First-principles data

Within r2SCAN+U, Ca4Ni3V(P2O7)4 (P1) is found to have an incompressibility of 81 GPa.
Na2TlPt3Ir3B7N7Te12 (P3) was studied in r2SCAN+rVV10, where its average volume per atom equals 21 A^3/atom.